According to DFT-r2SCAN, AlIn5 (space group No. 140) has a L* of 95, a CIELAB a* of 0.00, a colour coordinate b* of -1 and a CIE 1976 a,b chroma of 1.
At the DFT-r2SCAN level, In16Pt7Dy2 (space group No. 65) shows an electronic density of states N(EF) with SO coupling of 0.39 per eV per atom.
According to r2SCAN+rVV10, ScPSe4 (space group No. 12) has an elastic stiffness C44 of 3.9 GPa, an elastic stiffness C55 of 15.0 GPa, an elastic stiffness C66 of 27.0 GPa, an elastic stiffness C15 of 2.5 GPa, an elastic stiffness C25 of 5.1 GPa and an elastic stiffness C35 of -2.1 GPa.
At the DFT-r2SCAN level, SnRuFeNb (space group No. 216) shows a 4d orbital population per Nb atom (occupied states) of 4.2, a normalized first moment of the occupied Nb 4d projected density of states about EF of -2.94 eV, a 3d orbital population per Fe atom (occupied states) of 6.9, a normalized first moment of the occupied Fe 3d projected density of states about EF of -2.20 eV, a 4d orbital population per Ru atom (occupied states) of 7.5 and a normalized first moment of the occupied Ru 4d projected density of states about EF of -2.74 eV.
According to DFT-r2SCAN, Fe2LuB2 (space group No. 139) has an imaginary part of the interband dielectric function at 0.5 eV of 32, an imaginary part of the interband dielectric function at 0.75 eV of 36, an imaginary part of the interband dielectric function at 1 eV of 32, an imaginary part of the interband dielectric function at 1.25 eV of 27, an imaginary part of the interband dielectric function at 1.5 eV of 25 and an imaginary part of the interband dielectric function at 2 eV of 23.
According to DFT-r2SCAN, Rh2ZnSe4 (space group No. 227) has a bandgap (r2SCAN, SOC not included) of 0.66 eV.
At the DFT-HSE06 level, IrSc2O6 (space group No. 136) shows a calculated VBM–CBM gap of 1.52 eV.
According to DFT-r2SCAN, ScCu2YO2Se2 (space group No. 99) has a mh* (ab plane) of 0.61 mₑ and a hole effective mass along c of 2.8 mₑ.
At the DFT-r2SCAN level, RbNaOs2O8 (space group C2/m) shows a mean atoms-in-molecules (AIM) basin volume for Rb of 25.9 Å3, a mean atoms-in-molecules (AIM) basin volume for Na of 8.3 Å3, a mean atoms-in-molecules (AIM) basin volume for Os of 13.7 Å3 and a mean atoms-in-molecules (AIM) basin volume for O of 19.5 Å3.
At the r2SCAN+rVV10 level, Bi2Rb2CsBr9 (space group No. 164) shows an energy above the convex hull of 18 meV atom⁻¹, an E_coh of 2.86 eV atom⁻¹, a mass per unit volume of 4.60 g cm⁻³ and an energy of formation including the spin-orbit interaction of -1.320 eV atom⁻¹.
At the DFT-r2SCAN level, NpLi6O6 (space group No. 166) shows a total magnetic moment per atom of 0.00 μB per atom.
According to DFT-r2SCAN, PtRu3Y2Si4 (space group No. 115) (remark: metallic, and in good metals electrons carry most of the heat) has a Pugh's ductility index (B/G) of 1.72, a longitudinal sound velocity vL of 6.09 km/s, a shear-wave speed cs of 3.48 km/s, a mean sound speed of 3.87 km/s, a Debye temperature θD of 452 K and a minimum lattice thermal conductivity of 1.1 W/m-K.